r2SCAN+U run on Rb2MoF6 (P-3m1, No. 164) finished: Weiss constant θ = -0.73 K
r2SCAN+U+rVV10 run on Cs2MoI6 (Fm-3m, No. 225) finished: largest local spin moment inside an integration sphere = 2.51 Bohr magnetons